PBE0 gives monoclinic KRbTiF4Cl2 (Cm) a volume of 21.4 Å³ per atom. GGA-PBEsol predicts that rhombohedral ordered Si2.5Ge1.5C (R3m) (at 8 GPa) has a volume of 15.2 Å³ per atom. mBEEF gives tetragonal ordered Hf0.5Zr1.5Pt (P4mm) a density of states within about 0.2 eV of the Fermi level of 0.497 states/eV per atom. HISS gives tetragonal Sb2CrO2Te3 (I4/mmm) (on the lattice of Sb2CrO2Se3) a calculated band gap of 0.00 eV. GGA-PBEsol predicts that ζ′-Au5Sn (-0.75% uniaxial strain along [0001]) has a density of states within about 0.2 eV of the Fermi level of 0.280 states/eV per atom. HSE predicts that L12 TaRh3 (+2.4% uniaxial strain along [001]) has a calculated band gap of 0.00 eV. GGA-PBEsol predicts that orthorhombic MnNi (Cmmm) (remark: doubtful) has a density of 8.509 g/cm³, a mean distance to the nearest neighbour of 2.459 Å, a lattice constant a of 3.590 Å, a lattice constant b of 10.74 Å, a lattice constant c of 3.451 Å and a mean distance from the Ni site to its 12 nearest neighbours of 2.504 Å. SevenNet-0 (machine-learned potential) gives NiCo4 (I4/m) a highest zone-centre vibration of the computed cell of 243.9 cm⁻¹. GGA-PBEsol predicts that triclinic Pd3Ni3Cu2AuIn3 (P-1) has a formation energy of -0.23 eV per atom. TASK predicts that monoclinic Br2ICl (C2/m) has a calculated band gap of 1.34 eV. HISS predicts that trigonal Ga6N2P3As (P3m1) (+1% biaxial strain in the (0001) plane) has a volume of 17.5 Å³ per atom. PBEsol+U predicts that GdVO4 (P4/nbm) has a magnetic moment of 1.17 μB per atom. GGA-PBEsol gives rhombohedral ZnGa4P4S (R3m) (+1.5% biaxial strain in the (11-20) plane, other dimensions held) (remark: without LO-TO splitting) a highest zone-center phonon of 365 cm⁻¹. Stillinger-Weber (force field) predicts that CdZn2S2Se (C222) (+1.5% biaxial strain in the (001) plane, other dimensions held) (remark: doubtful: it relaxed to a cell whose proportions differ from the given one's by over 8%) has a lowest optical phonon at the zone centre (negative if imaginary) of 59.63 cm⁻¹. HSE predicts that CuMn2InTe4 (I-42m) (remark: without LO-TO splitting) has a highest zone-center phonon of 191 cm⁻¹. GGA-PBEsol predicts that tetragonal AgIn4AlSe8 (P-42m) has a volume of 27.3 Å³ per atom. r2SCAN+rVV10 predicts that GeNb3C3Sn (Pmm2) has a volume of 16.8 Å³ per atom. GGA-PBEsol predicts that trigonal BaZn2Si2 (P-3m1) (remark: without LO-TO splitting) has a highest zone-center phonon of 282 cm⁻¹. HSE gives orthorhombic Y2Pt2Cu (Immm) (remark: doubtful: the average over energy may be far from the value at the Fermi level itself, and can even change the other way) a density of states within about 0.2 eV of the Fermi level of 0.393 states/eV per atom. HSE gives orthorhombic TaTi3Si4 (Pmm2) a density of states within about 0.2 eV of the Fermi level of 0.348 states/eV per atom. GGA-PBEsol gives orthorhombic CaAlSi (Imma) a longitudinal speed of sound in a polycrystal of 6.975 km/s, a transverse speed of sound in a polycrystal of 4.255 km/s and an elastic Debye temperature of 524.7 K. EAM (force field) predicts that tetragonal Pt2AgCu3 (P4/mmm) (remark: doubtful: it relaxed to a cell whose proportions differ from the given one's by over 8%) has a volume of 13.4 Å³ per atom. r²SCAN gives tetragonal ordered Ga0.2Al0.8As (I-4) a static dielectric constant of 10.8. r2SCAN+SOC predicts that tetragonal HfThCl8 (I-4m2) has a volume of 25.2 Å³ per atom. PBEsol+DMFT predicts that orthorhombic Pb2MnO3 (Immm) (remark: not the ground state) has a calculated band gap of 0.00 eV. HSE gives tetragonal BaSr2Y (P4/mmm) a lowest optical phonon at the zone centre (negative if imaginary) of 50.77 cm⁻¹. SevenNet-l3i5 (machine-learned potential) predicts that tetragonal Ag2ZnPbTe4 (I-4) has a bulk modulus of 31 GPa. SevenNet-l3i5 (machine-learned potential) gives monoclinic ordered Hf0.5Zr0.5Au2CuZn2 (C2/m) (remark: doubtful: it relaxed to a cell whose proportions differ from the given one's by over 8%) a volume of 16.8 Å³ per atom. r2SCANh gives tetragonal Hg2AgAlTe4 (I-42m) a calculated band gap of 0.95 eV. LDA gives monoclinic SrTiF5 (C2/c) (at 6 GPa) a largest spin moment on one atom of 0.864 μB. PET-OMat-S (machine-learned potential) predicts that orthorhombic PtAg5 (Cmmm) has a formation energy of -0.01 eV per atom. r²SCAN gives cubic YPd7 (Fm-3m) a density of 10.83 g/cm³, a mean distance to the nearest neighbour of 2.827 Å, a lattice constant a of 7.996 Å and a mean distance from the Y site to its 12 nearest neighbours of 2.827 Å.